At the DFT (LDA) level, orthorhombic Pca2₁ ZrO2 ((111) film at 0% biaxial strain, single domain, axis 1 the long one and 3 along the polarization as counted from fluorite) (remark: not checked against measurements) shows an out-of-plane d33,f of a substrate-clamped film of -1.89 pm/V.